First-principles data

reaction SiH2Cl2* → SiHCl2* + H* on Si-terminated CoSi2(111) precovered with 6.3 CH2CHCH2 per nm², lateral cell area: 1.12 nm²; rev-vdW-DF2 (remark: the surface itself rearranges; the search may have missed a lower arrangement of the layer; the barrier may be too low, as DFT didn't follow the whole path; a lower path may have been missed); d_TS(Si-H), breaking bond: 2.18 Å; magnitude of the imaginary frequency at the transition state in the rigid-slab approximation: 226 cm⁻¹; net charge on the adsorbate at the saddle point (Bader partitioning): -0.49 e; ZPE correction to E_a,fwd: -0.09 eV
decomposition SiHCl* → SiCl* + H* over MnP-structured RhSi (011), Si termination, axes b < a < c; rev-vdW-DF2; d_TS(Si-H), breaking bond: 1.99 Å; magnitude of the imaginary frequency at the transition state in the rigid-slab approximation: 179 cm⁻¹; net charge on the adsorbate at the saddle point (Bader partitioning): 0.17 e; ZPE correction to E_a,fwd: -0.08 eV
step Si2H6* + I* → SiH3SiH2* + HI* on the Si-terminated (112) facet of the tetragonal phase of MoSi2; rev-vdW-DF2; d_TS(Si-H), breaking bond: 1.81 Å; H–I distance in the transition state, forming bond: 2.02 Å; magnitude of the imaginary frequency at the transition state in the rigid-slab approximation: 565 cm⁻¹; net charge on the adsorbate at the saddle point (Bader partitioning): -0.27 e; ZPE correction to E_a,fwd: -0.10 eV
elementary step SiHCH2CHCH2* → SiCH2CHCH2* + H* on the Si-terminated (011) surface of PtSi (axes b < a < c); rev-vdW-DF2; d_TS(Si-H), breaking bond: 1.73 Å; magnitude of the imaginary frequency at the transition state in the rigid-slab approximation: 202 cm⁻¹; net charge on the adsorbate at the saddle point (Bader partitioning): -0.79 e; ZPE correction to E_a,fwd: -0.09 eV
SiH2Br(ads) → SiHBr(ads) + H(ads) on TiSi(210) (Si termination, b < c < a setting); rev-vdW-DF2; d_TS(Si-H), breaking bond: 2.02 Å; magnitude of the imaginary frequency at the transition state in the rigid-slab approximation: 709 cm⁻¹; net charge on the adsorbate at the saddle point (Bader partitioning): -0.66 e; ZPE correction to E_a,fwd: -0.08 eV
cleavage of a bond to H in SiH3OCH(CH2N(CH3)2)(CH3)* forming SiH2OCH(CH2N(CH3)2)(CH3)* and H* on NiSi(111) terminated by a mixed Ni/Si layer; rev-vdW-DF2 (remark: the saddle has no imaginary mode on a rigid slab; it probably has a faster way to split; DFT didn't follow the whole path); d_TS(Si-H), breaking bond: 1.73 Å; net charge on the adsorbate at the saddle point (Bader partitioning): 0.02 e; ZPE correction to E_a,fwd: -0.09 eV
elementary step SiH2I* → SiHI* + H* on the Si-terminated (011) surface of IrSi (axes b < a < c); rev-vdW-DF2; d_TS(Si-H), breaking bond: 2.38 Å; magnitude of the imaginary frequency at the transition state in the rigid-slab approximation: 401 cm⁻¹; net charge on the adsorbate at the saddle point (Bader partitioning): 0.67 e; ZPE correction to E_a,fwd: -0.05 eV
SiHBr(ads) → SiBr(ads) + H(ads) on Si-terminated C54-phase TiSi2(111); rev-vdW-DF2; d_TS(Si-H), breaking bond: 2.32 Å; magnitude of the imaginary frequency at the transition state in the rigid-slab approximation: 440 cm⁻¹; net charge on the adsorbate at the saddle point (Bader partitioning): -0.63 e; ZPE correction to E_a,fwd: -0.08 eV
cleavage of a bond to H in SiHN(C(CH3)(NCH3))(CH3)* forming SiN(C(CH3)(NCH3))(CH3)* and H* on CoSi(100) terminated by a mixed Co/Si layer; rev-vdW-DF2; d_TS(Si-H), breaking bond: 2.44 Å; magnitude of the imaginary frequency at the transition state in the rigid-slab approximation: 265 cm⁻¹; net charge on the adsorbate at the saddle point (Bader partitioning): 0.23 e; ZPE correction to E_a,fwd: -0.04 eV
surface reaction SiH4(ads) + Cl(ads) → SiH3(ads) + HCl(ads) on Ni-terminated δ-Ni2Si(100) in the b < a < c setting; rev-vdW-DF2; d_TS(Si-H), breaking bond: 3.00 Å; H–Cl distance in the transition state, forming bond: 1.44 Å; magnitude of the imaginary frequency at the transition state in the rigid-slab approximation: 62 cm⁻¹; net charge on the adsorbate at the saddle point (Bader partitioning): 0.00 e; ZPE correction to E_a,fwd: -0.08 eV
SiHCl3(ads) → SiCl3(ads) + H(ads) on the Mo(110) surface; rev-vdW-DF2 (remark: it probably has a faster way to split; the saddle is mainly another motion than the bond's breaking); d_TS(Si-H), breaking bond: 1.48 Å; magnitude of the imaginary frequency at the transition state in the rigid-slab approximation: 31 cm⁻¹; net charge on the adsorbate at the saddle point (Bader partitioning): -0.10 e; ZPE correction to E_a,fwd: 0.00 eV
the reaction SiH* → H* + Si* on Si-terminated TaSi2(10-12); rev-vdW-DF2; d_TS(Si-H), breaking bond: 1.61 Å; magnitude of the imaginary frequency at the transition state in the rigid-slab approximation: 335 cm⁻¹; net charge on the adsorbate at the saddle point (Bader partitioning): -0.21 e; ZPE correction to E_a,fwd: -0.06 eV
the reaction SiH2Cl2* → SiHCl2* + H* on Si-terminated NiSi2(111); rev-vdW-DF2; d_TS(Si-H), breaking bond: 1.65 Å; magnitude of the imaginary frequency at the transition state in the rigid-slab approximation: 188 cm⁻¹; net charge on the adsorbate at the saddle point (Bader partitioning): -0.29 e; ZPE correction to E_a,fwd: -0.09 eV
SiH* → H* + Si* on CO-precovered Rh(111) (7.9 CO/nm²), lateral cell area: 1.01 nm²; rev-vdW-DF2 (remark: the barrier may be too high, as the path starts above the reactants' lowest state); d_TS(Si-H), breaking bond: 2.12 Å; magnitude of the imaginary frequency at the transition state in the rigid-slab approximation: 375 cm⁻¹; net charge on the adsorbate at the saddle point (Bader partitioning): 0.88 e; ZPE correction to E_a,fwd: -0.07 eV
SiH2CH3* ⟶ SiHCH3* + H* dissociation on the mixed Ru/Si-terminated (110) facet of RuSi (CsCl type); rev-vdW-DF2; d_TS(Si-H), breaking bond: 3.38 Å; magnitude of the imaginary frequency at the transition state in the rigid-slab approximation: 487 cm⁻¹; net charge on the adsorbate at the saddle point (Bader partitioning): 0.17 e; ZPE correction to E_a,fwd: -0.11 eV
H-elimination step SiHOCH(CH2N(CH3)2)(CH3)(ad) → SiOCH(CH2N(CH3)2)(CH3)(ad) + H(ad) on Ni(111); rev-vdW-DF2; d_TS(Si-H), breaking bond: 1.94 Å; magnitude of the imaginary frequency at the transition state in the rigid-slab approximation: 259 cm⁻¹; net charge on the adsorbate at the saddle point (Bader partitioning): 0.54 e; ZPE correction to E_a,fwd: -0.05 eV
H-elimination step SiH3N(C(CH3)(NCH3))(CH3)(ad) → SiH2N(C(CH3)(NCH3))(CH3)(ad) + H(ad) on Ru(10-15); rev-vdW-DF2 (remark: it probably has a faster way to split); d_TS(Si-H), breaking bond: 2.26 Å; magnitude of the imaginary frequency at the transition state in the rigid-slab approximation: 311 cm⁻¹; net charge on the adsorbate at the saddle point (Bader partitioning): -0.40 e
dissociation of adsorbed SiH2Br into SiHBr* and H* on Si-terminated Mo3Si(110); rev-vdW-DF2; d_TS(Si-H), breaking bond: 2.05 Å; magnitude of the imaginary frequency at the transition state in the rigid-slab approximation: 441 cm⁻¹; net charge on the adsorbate at the saddle point (Bader partitioning): -0.40 e; ZPE correction to E_a,fwd: -0.07 eV